Simulation summary

Within DFT-PBEsol, Pb4GeCSn2 [Pm] is found to have a D(E) averaged from about 0.2 eV below to about 0.2 eV above E_F of 0.398 states/eV per atom.